compound & symmetry & case & theory & remark & result \\
\hline
Hf2ZnGa & Fm-3m & - & PET-MAD-S 1.6 (machine-learned potential) & without LO-TO splitting & highest zone-center phonon 185 cm-1 \\
Sc2HfN3 & Immm & - & DFT (r2SCAN) & - & calculated band gap 0.00 eV \\
V2NbSb & Ama2 & - & LAK & doubtful: it includes the strain energy of another functional's geometry & formation energy -0.20 eV/atom \\
K2PbSeSO8 & R3m & - & DFT-PBEsol & - & volume 14.6 Å³/atom \\
RuPt & P-3m1 & - & DFT (r2SCAN) & - & volume 14.5 Å³/atom \\
SrTaPt & P4/nmm & - & DFT (LDA) & - & density of states within about 0.2 eV of the Fermi level 0.740 states/eV per atom \\
Ca2BiI & R-3m & - & PET-MAD-S 1.6 (machine-learned potential) & without LO-TO splitting & highest zone-center phonon 199 cm-1 \\
CaCdH2O2F2 & Pm & - & DFT-PBEsol & - & transverse speed of sound in a polycrystal 2.601 km/s; elastic Debye temperature 383.6 K \\
In7N2P4As & R3m & uniaxially strained by -1.5% along [11-20] & GFN1-xTB (tight binding) & - & volume 23.9 Å³/atom \\
MoPt5 & Cmmm & - & BLYP+SOC & - & density of states within about 0.2 eV of the Fermi level 1.085 states/eV per atom \\
Ca2LaNbO6 & C2/m & - & r²SCAN+D3(BJ)-ATM & - & hole mass (harmonic mean over directions) 2.221 m_e; highest zone-centre vibration of the computed cell 759.3 cm⁻¹ \\
BaMg2Zn2 & I4/mmm & - & DFT (r2SCAN) & - & resistivity at 300 K 23.3 μΩ cm \\
Sr6SnPbNF & F-43m & - & DFT (LDA) & - & calculated band gap 0.00 eV \\
AgInSnO4 & I-4 & - & DD-RSH-CAM+SOC & - & calculated smallest direct gap 3.342 eV \\
Sc2Ti3Ir & R-3m & - & DFT-PBEsol & - & bulk modulus 116 GPa \\
InGa5P6 & R3 & - & GFN1-xTB (tight binding) & - & volume 22.9 Å³/atom \\
HfTiMoAu & P4mm & - & optB88-vdW & - & volume 17.7 Å³/atom \\
Cd2PdPtH8 & C2/m & lattice fixed to that of Ca2PdPtH8 & HSE12+SOC & - & calculated smallest direct gap 3.087 eV \\
K3ClBr2 & P-3m1 & pressure: 2 GPa & DFT-PBEsol & - & volume 30.4 Å³/atom \\
B2NP & P-4m2 & -1.5% isotropic strain within the (110) plane & evGW0@r²SCAN & - & calculated smallest direct gap 2.284 eV \\
CuZn2Si & Pmm2 & lattice fixed to that of CuZn2Al & optB88-vdW & doubtful & mean Fermi velocity 8.532 10⁵ m/s \\
CdMg3ZnS2Te3 & Cm & -2.4% isotropic strain within the (001) plane & DFT-PBEsol & - & lowest optical phonon at the zone centre (negative if imaginary) 34.49 cm⁻¹ \\
Ga5Al3As8 & R3m & - & DFT (r2SCAN) & - & lowest optical phonon at the zone centre (negative if imaginary) 33.69 cm⁻¹; mean lattice thermal conductivity at 300 K 34.02 W/(m K); lattice thermal conductivity across the c axis at 300 K 39.27 W/(m K); lattice thermal conductivity along the c axis at 300 K 23.52 W/(m K); mean lattice thermal conductivity at 300 K with a single isotope of each element 34.55 W/(m K) \\
MoB & I4_1/amd & -0.8% isotropic strain within the (100) plane & DFT-PBEsol & - & density of states within about 0.2 eV of the Fermi level 0.329 states/eV per atom; energy relative to the unstrained cell 2.657 meV/atom; mean in-plane stress, positive in tension -5.248 GPa \\